1. ordered Rb0.5K0.5Br (No. 166): r²SCAN static dielectric constant ε0 5
2. YZr4O9 (P1): r²SCAN atomic volume 12 Å3/atom
3. PdRb2F3Cl (No. 38), [001]–[010] shear strain: +2.25%: HSE06 average distance from each atom to its closest neighbor 2.281 Å, distance from rubidium to the closest atom in its first coordination shell 2.884 Å, distance from rubidium to the furthest atom in its first coordination sphere 3.005 Å
4. ZnK4Sb2 (No. 166), -2% isotropic strain within the (10-10) plane: DD-RSH-CAM computed Eg 2.0 eV
5. CuAg2AsS4 (No. 82): PBEsol (remark: without LO-TO splitting) maximum zone-center phonon frequency (no LO-TO splitting) 341 cm⁻¹
6. AlFe2La2SiC (No. 8): LDA (remark: doubtful: it includes the strain energy of another functional's geometry) alloy formation enthalpy from the C2/m parent compounds La2Fe2Al2C and La2Fe2Si2C -11.29 meV/atom
7. InHg2AgSe4 (No. 121): PBEsol atomic volume 28 Å3/atom
8. tantalum(V) oxide (No. 65), [001]–[100] shear strain: +3%: r²SCAN strain energy per atom 2.618 meV/atom, shearing stress 2.029 GPa
9. Ta2SrS5O (No. 8), uniaxial strain ∥ [001]: +2%: SevenNet-l3i5 (machine-learned potential) atomic volume 23 Å3/atom
10. NiSc2Mg2 (No. 69): r²SCAN computed Eg 0.0 eV
11. AuScGe (No. 216), uniaxial strain ∥ [111]: -0.8%: GW (G0W0 from HSE06) computed Eg 0.4 eV
12. CuGe2As3 (No. 8): HSE06 atomic volume 22 Å3/atom